Calculated properties

When a defect pair of tin at a substitutional site and a nitrogen interstitial (Sn_Si–N_i) in silicon (charge -1, Cs symmetry, local vibrational mode: the 3rd highest of 3, mostly of atoms other than the defect's N) is calculated with r²SCAN, the mode KE fraction on one Si (1.74 Å from defect N) is 0.36, the mode KE fraction on one Si (1.76 Å from defect N) is 0.28 and the mode KE fraction on one Si (1.75 Å from defect N) is 0.19. We ran r²SCAN on a defect pair of a carbon-on-silicon antisite and a hydrogen interstitial (C_Si–H_i) in 4H-silicon carbide (4H polytype, charge 0, Cs symmetry, local vibrational mode: the 5th highest of 5, mostly of atoms other than the defect's H and C, in a phonon gap) and found that its mode KE fraction on one C (1.10 Å from defect H) is 0.47, its squared amplitude of the normalised mass-weighted eigenvector on a nearby Si atom (highest value among 3 such atoms) is 0.07, its modal KE fraction (nearby Si, 2nd highest value of 3) is 0.07, its fractional contribution of a nearby silicon atom to the kinetic energy of the mode (3rd highest of 3 such contributions) is 0.06, its mode kinetic energy fraction on the defect H is 0.04 and its mode kinetic energy fraction on the defect C is 0.03.